formula & symmetry & case & theory & remark & result \\
\hline
gas-phase dissociation i-C3F7CN → CF3CFCN + CF3 & - & parent molecule: heptafluoroisobutyronitrile & r2SCAN-D4//ωB97X-D3(BJ) & not checked against measurements & bond dissociation energy D_0 3.00 eV \\
single Zr_ad on bare, dimerized Si(100) (buckled, p(2×2)) & - & - & DFT-PBEsol & the same calculation in r2SCAN+rVV10 missed its lab check on barriers & hopping diffusion barrier E$_{hop}$ along the lowest-barrier direction 1.918 eV \\
indium antimonide (InSb) & - & Sn$_\text{In}$ defect & DFT-HSE06 & this method missed its lab check & maximum stable charge state 1 e; lowest thermodynamically stable charge state 0.00 e \\
gaseous SnMe3(SiCl3) & - & name: trimethyl(trichlorosilyl)tin & B2GP-PLYP-D3(BJ)//ωB97X-D3(BJ) & not checked against measurements & IE_v 9.33 eV; IE_ad 8.53 eV; adiabatic electron affinity EA_ad 0.48 eV; vertical photodetachment energy of the anion 1.89 eV \\
fluorinated α-Al2O3(0001), with 15.3 F per nm² & - & ligand transfer F* + TiCl4 → Cl* + TiFCl3, which hands Cl to a top Al atom (originally bonded to 3 O and 3 F), 1.37 nm² cell & RPBE//r2SCAN+rVV10 & not checked against measurements; a surface atom is also pulled from its site & ΔE$_{rxn}$ (separated reactants → adsorbed products, before desorption) 2.23 eV \\
a free-standing (101) film of 6 cation layers cut from rutile (P42/mnm) TiO2 & - & 2×1 cell, with 2 × (O replaced by NH) on each face per 50 Å² cell & r2SCAN+rVV10 & not checked against measurements & surface excess stress parallel to the cell edge of length 9.17 Å (positive values indicate tension) -3.38 N/m; surface stress f$_{⊥}$ (perpendicular to the 9.17 Å cell edge, positive for tension) 0.42 N/m; magnitude of the surface shear stress along the 9.17 Å cell edge 0.19 N/m \\
Ir(C$_{2}$H$_{4}$)* → Ir* + C$_{2}$H$_{4}$* on Ir(111) with 3.9 preadsorbed I atoms per nm² & - & A = 1.03 nm² & r2SCAN+rVV10//rev-vdW-DF2 & the same calculation in rev-vdW-DF2 missed its lab check on clean surfaces' barriers; DFT didn't follow the whole path & activation energy from the adsorbed reactant 1.29 eV; reverse activation barrier from the separately adsorbed products 0.69 eV \\
single Ir atom on freestanding 1H-phase MoSe$_{2}$ monolayer with both Se atoms removed from each of two neighbouring columns & - & where the adatom comes to rest & r2SCAN+rVV10 & this method missed its lab check & distance from the sheet's mid-plane 1.25 Å \\
one N atom replacing one O atom in a-InGaZnO$_{4}$ at a reduced density of 5.53 g/cm³ & - & where the host O had bonds of 1.88 Å to Ga and 1.96, 2.03 and 2.12 Å to Zn, Fermi level at the bottom of the conduction band, with respect to 1/2 N$_{2}$ and 1/2 O$_{2}$ & HISS & a learned potential made the glass; not checked against measurements, and a related check on crystals missed; one site in one model & formation energy in charge state -1 3.29 eV \\
NH$_{2}$ dissociation to NH + H on Mo(110) with 7.1 preadsorbed NH per nm² & - & A = 1.12 nm² & rev-vdW-DF2 & the layer has a lower arrangement that the search missed; the barrier may be too high, as the path starts above the reactants' lowest state; the layer rearranges into a lower form than its reference; the search may have missed a lower arrangement of the layer & transition-state N–H bond length for the bond being broken 1.29 Å; imaginary frequency of the transition state (magnitude, rigid slab) 1117 cm⁻¹; total net Bader charge of the adsorbed species in the TS geometry -0.82 e; ZPVE correction to the forward barrier height -0.20 eV \\
isolated system of one neutral cobalt atom and one neutral germanium atom & - & b = 0 trajectory on the lowest electronic state found, as a function of relative translational energy & scalar-relativistic CCSD(T) & not checked against measurements & minimum interatomic separation R$_{min}$ in a collision at 3 eV 1.597 Å; minimum interatomic separation R$_{min}$ in a collision at 10 eV 1.435 Å; minimum interatomic separation R$_{min}$ in a collision at 30 eV 1.230 Å \\
a single Ir adatom on Cu(110) under 3% of biaxial compression & - & - & transition-state theory on r2SCAN+rVV10 & not checked against measurements; the adatom is metastable, as it's lower once it enters or rearranges the surface; the adatom is partly embedded, or the surface buckles under it; the prefactor is assumed, and may be tenfold off & hop frequency per pathway in the easiest direction at 25 °C 5.3e+06 s⁻¹; hop frequency per pathway in the easiest direction at 100 °C 8.4e+07 s⁻¹; hop frequency per pathway in the easiest direction at 250 °C 2e+09 s⁻¹; hop frequency per pathway in the easiest direction at 400 °C 1.1e+10 s⁻¹ \\
methylated amorphous SiO$_{2}$ as a model for SiOCH, with 2.8 Si–CH$_{3}$ nm⁻² and 1.4 OH nm⁻² & - & reaction O-[C3H9Si]* + CoCp2 → O-Co(C5H5)* + [C3H9Si]C5H5 (CoCp2 = bis(cyclopentadienyl)cobalt) at a full inhibitor layer of (dimethylamino)trimethylsilane (bound by SiMe3(NMe2) + H* → SiC3H9* + C2H7N; 0.7 per nm²), lateral cell area 1.45 nm², under 10 Pa of gas & transition-state theory on optB88-vdW//r2SCAN+rVV10 & not checked against measurements; a higher saddle may lie on the way; from a constrained structure, not a true saddle; one patch of a glass that a learned potential made; the slab may have a lower form; with estimated vibrations & decadic logarithm of the rate coefficient in s⁻¹ for reaction out of the adsorbed state at 250 °C -14.1 \\
clean (001)-oriented monoclinic HfO$_{2}$ surface & - & surface Hf atom (bonded to 6 O, and to Cl of the adsorbate; 0.6 Å below the adsorbate-free surface's top heavy atom) beside intact adsorbed MoO2Cl2, adsorbate coverage of 0.95 per nm² & r2SCAN ΔSCF on r2SCAN+rVV10 geometries & its lab check passed, but had no case like this; the surface is metastable, as it has a lower form; partly dissociated, with a bond stretched by over 18%; at best metastable, as a reacted form is lower; a bond of the surface opens; less sure for a transition metal in a compound & Hf 4f7/2 binding energy shift relative to the substrate peak 0.07 eV; initial-state component of the Hf 4f7/2 binding energy shift with respect to the substrate line -0.01 eV; final-state term of ΔE$_{B}$(Hf 4f7/2) relative to the substrate peak 0.08 eV \\
Ru(0001)-p(2×2)-O (θ = 1/4, hcp sites) & - & C atom (bonded to 3 H and C; one of 3 alike) of intact adsorbed (2,4-dimethylpentadienyl)(ethylcyclopentadienyl)ruthenium, adsorbate coverage of 0.99 per nm² & r2SCAN+rVV10 & - & minimum bond distance r$_{min}$(C–H) 1.09 Å; longest C-H bond distance 1.10 Å; C–C bond length 1.50 Å; Δz above the uppermost heavy atom of the adsorbate-free surface 2.4 Å \\
gaseous MoCp2(OMe)2 & - & name: bis(cyclopentadienyl)dimethoxomolybdenum & r2SCAN-D4//ωB97X-D3(BJ) & not checked against measurements; a ground state's spin is unsure & EA (adiabatic, to the rearranged anion) 0.77 eV; vertical detachment energy (VDE) of the structurally rearranged anion 1.71 eV \\
tantalum in place of an tungsten atom in amorphous W$_{2}$N & - & mean of the per-site values & RPBE on r2SCAN geometries & not checked against measurements; a learned potential made the glass & substitution energy with bulk Ta and bulk W as reference states -0.59 eV \\
an adlayer of (CH3)3CN on Al-terminated Al3Ta(110) & - & 1.86 nm² cell & r2SCAN+rVV10//rev-vdW-DF2 & not checked against measurements; the surface itself rearranges; at best metastable in rev-vdW-DF2; lies above a mixture of thinner and denser layers in rev-vdW-DF2; may be far too high, as forms that rebuild the surface were set aside & adsorbate formation energy, averaged over all adsorbates at 4.8/nm², with respect to CH$_{4}$(g), NH$_{3}$(g) and H$_{2}$(g) 3.71 eV \\
anatase TiO$_{2}$ supercell of 8 formula units with 2 Ti replaced by B and 1 O vacancy & - & most favorable arrangement found, P1 symmetry, no external stress & r2SCAN+rVV10 & not checked against measurements; the anatase cell is probably only metastable & lattice constant along the shortest axis 3.710 Å; second-longest lattice constant 3.823 Å; largest unit cell length 9.439 Å; V/f.u. 33.43 Å³; largest displacement magnitude u$_{max}$ from ideal positions 1.20 Å \\
cleavage of the Si–O bond by aqueous F⁻ in the Si(OH)F$_{2}$-OSiH$_{3}$ cluster model of SiO$_{2}$ & - & 3 extra explicit H2O, [etchant] = 1 M, associative pathway & ωB97M-V/C-PCM//B3LYP-D4 & this method missed its lab check & Gibbs free energy of association of the separated reactants into the reactant complex at 25 °C 8.4 kJ/mol; relative free energy ΔG of the adduct IM1 at 25 °C (separated reactants taken as zero) -21.0 kJ/mol; Gibbs energy of the Si–O bond-forming transition state (TS2) at 25 °C measured from the reactants at infinite separation 5.2 kJ/mol; Gibbs free energy change from the separated reactants to the second intermediate, an adduct, at 25 °C 5.9 kJ/mol; ΔG(TS3, 2 H transfers) vs. separated reactants at 25 °C 48.1 kJ/mol; Int3 adduct free energy vs. free reactants (25 °C) 26.3 kJ/mol \\
the gas-phase dissociative electron attachment e⁻ + W(OH)3 → W(OH)2⁻ + OH & - & - & B2GP-PLYP-D3(BJ)//ωB97X-D3(BJ) & not checked against measurements; a ground state's spin is unsure & thermodynamic threshold (T = 0 K) 3.85 eV \\
initially bare NiAl(110), after adsorbing 1.1 Cl per nm² & - & 0.92 nm² cell & RPBE//r2SCAN+rVV10 & r2SCAN+rVV10 missed its lab check on level shifts & vacuum level relative to the Fermi level 4.58 eV; work function change upon surface modification -0.04 eV \\
aqueous Si(CH$_{2}$SiH$_{3}$)(OH)$_{2}$-CH$_{2}$SiH$_{3}$ + HF$_{2}$⁻ reaction (Si-C bond broken, SiC or SiCO cluster model) & - & 3 extra explicit H2O, [etchant] = 1 M, associative pathway & ωB97M-V/SMD//B3LYP-D4 & this method missed its lab check & free energy of activation ΔG$_{act}$ (25 °C, max. rise from reactants or any prior minimum) 148.1 kJ/mol; log₁₀(k$_{TST}$/s⁻¹) per bond (25 °C, [etchant] = 1 M) -13.1; log k$_{2}$ (Eyring, per bond, k$_{2}$ in M⁻¹ s⁻¹, 25 °C, infinite dilution) -13.1 \\
Si3N4 on the polar faces of Al0.25Ga0.75N & - & model's 54 Ga atoms bonded to four N in the Al0.25Ga0.75N in a stack & PBEsol on HSE06 geometries & atoms' shifts narrowly missed their lab check; one small model of the interface & average initial-state gallium 2p core-level binding energy shift with respect to the mean line position within the Al$_{0.25}$Ga$_{0.75}$N 0.04 eV; lower end of the range of initial-state Ga 2p binding energy shifts from the average line inside the Al$_{0.25}$Ga$_{0.75}$N -0.24 eV; maximum initial-state Ga 2p binding energy shift relative to the average line inside the Al$_{0.25}$Ga$_{0.75}$N 0.67 eV \\
Ni3Sn & P63/mmc & - & DFT-PBEsol & not checked against measurements & specific Sharvin conductance, (0001) plane 0.847 ×10¹⁵ S/m²; specific Sharvin conductance, (10$\bar{1}$0) plane 0.441 ×10¹⁵ S/m²; specific Sharvin conductance, (11$\bar{2}$0) plane 0.461 ×10¹⁵ S/m²; specific Sharvin conductance, (10$\bar{1}$1) plane 0.683 ×10¹⁵ S/m²; ballistic conductance per area, mean over all planes 0.597 ×10¹⁵ S/m² \\
Si segregant at the N-terminated Rh(111)/WC-type TaN(0001) coincidence interface & - & area per solute 1.00 nm², supercell with 16:13 surface cells, rotation angle 13.9°, in-plane strains in TaN of 1.5% and 1.5% & DFT-r2SCAN & not checked against measurements; an idealized interface, with no sites tried inside the TaN & segregation energy at the most stable site, relative to a substitutional site in bulk Rh (negative = favorable segregation) -0.28 eV \\
CH$_{3}$NCH$_{2}$ on Al/Co-terminated CoAl(110) & - & - & detailed balance with unit sticking on optB88-vdW//rev-vdW-DF2 & the same calculation in rev-vdW-DF2 missed its lab check on binding energies & base-10 logarithm of the desorption rate constant in s⁻¹ at 200 °C -1.7; base-10 logarithm of the desorption rate constant in s⁻¹ at 300 °C 1.8; base-10 logarithm of the desorption rate constant in s⁻¹ at 400 °C 4.2 \\
gas-phase dissociative electron attachment e⁻ + GeCl2(PMe3) → GeCl(PMe3) + Cl⁻ & - & - & ωB97M-V//ωB97X-D3(BJ) & not checked against measurements & thermodynamic threshold (T = 0 K) 0.43 eV \\
distorted form of the adsorbate-free c-TaN(100) surface & - & surface Ta atom (bonded to 5 N, and to C of the adsorbate; 0.6 Å below the adsorbate-free surface's top heavy atom) beside intact adsorbed pyridine, adsorbate coverage of 0.65 per nm² & r2SCAN ΔSCF on r2SCAN+rVV10 geometries & its lab check passed, but had no case like this; the thin slab distorts; the surface is metastable, as it has a lower form; the slab is probably too thin, so it may be 0.4 eV off; its calibration, in a metal, may not carry over & tantalum 4f7/2 electron binding energy below the Fermi level after calibration against a single experimental peak 23.90 eV \\
amorphous SiN:H containing 20 at.% hydrogen (modeled as Si$_{44}$N$_{62}$H$_{26}$) & - & reaction Si-H + HF → Si-F + H2 of one molecule with one Si-H bond, at one 1.48 Å bond picked for a low transition state, with the attacked Si bonded to H at 1.48, N at 1.71, N at 1.76 and N at 1.79 Å, and the leaving H to 1 Si, with the molecule beside it, before it reacts & r2SCAN+rVV10 & the glass is a bond-switching model & d(Si–H) between the attacked and leaving atoms 1.48 Å; internuclear distance r between the attacked silicon and the fluorine of the attacking molecule 4.11 Å; d(F_molecule–H_transferred) 1.00 Å; H···H separation (leaving atom to transferred atom) 3.54 Å \\
amorphous SiBCN (hydrogen content 8 at.%, cell composition Si$_{28}$B$_{24}$N$_{54}$C$_{8}$H$_{10}$) & - & reaction Si-C + H2 → Si-H + H-C of one molecule with one Si-C bond, one bond chosen as representative, 1.9 Å long, coordination 2 N + 2 C at the attacked Si and 2 B + 2 Si at the leaving C, angles to the bond at that C 95°, 115°, 130° & r2SCAN+rVV10 & this method missed its lab check on reaction energies; the glass is a bond-switching model; this glass's gap and easiest reactions may be those of defects & reaction free energy (25 °C, 1 bar of each gas) 2.03 eV; reaction free energy (400 °C, 1 bar of each gas) 2.55 eV; reaction free energy (900 °C, 1 bar of each gas) 3.26 eV \\
hydrogen-terminated Ge(110) surface & - & reaction PH3(g) + H* → PH2* + H2(g) (exchange with a surface group; the two bonds swap partners) at a surface Ge atom, surface supercell of 1.36 nm² & RPBE//r2SCAN+rVV10 & not checked against measurements & barrier height referenced to the adsorbed state 2.22 eV; TS energy vs. separated reactants 2.29 eV; reverse barrier from the adsorbed products 2.29 eV; energetic span of the reaction path, desorption included (largest rise from any state to a later one) 2.29 eV \\